β-Si₃N₄(0001) with 6.0 NH₂ and 6.0 NH per nm² and atomic H adsorbed, coverage 0.67 per nm²
functional: r2SCAN+rVV10
remark: a self-trapped state could be lower
total Bader charge summed over the adsorbate atoms, net of nuclear charge: 0.28 e
vacuum level shift ΔE_vac due to adsorption: 1.46 eV
adsorbate spin magnetic moment from Hirshfeld partitioning (absolute value): 0.11 μ_B

the Al vacancy on Al-terminated CsCl-type NiAl(100), ideal cut, lowest-energy termination
functional: RPBE
remark: the same calculation in r2SCAN missed its lab check on pure metals' adatoms; this ideal face wouldn't be stable in equilibrium
saddle-point energy for migration relative to the initial site: 0.76 eV

Al-substituting Ta at the [001] symmetric tilt Σ5 (310) grain boundary in CsCl-type RuAl, substituting for Al 0.9 Å from the boundary plane, one solute atom per 0.84 nm²
functional: r2SCAN
remark: not checked against measurements
energy of the segregated solute minus that of the solute on a substitutional site in bulk RuAl: 1.06 eV

bilayer of MoSSe (S-Mo-Se from the bottom) on MoSe2 with its upper layer shifted 7/12 of the cell's long diagonal from AbA AbA stacking, sites lettered from the bottom, anions in capitals, strained to a common lattice, AbA BcB is at 1/3
functional: r2SCAN+rVV10
remark: not checked against measurements
total energy referenced to the AbA BcB-stacked structure: 13.29 meV per unit cell
interlayer separation measured between the facing planes of atoms: 3.229 Å
out-of-plane potential difference (top minus bottom, in vacuum): 679.5 mV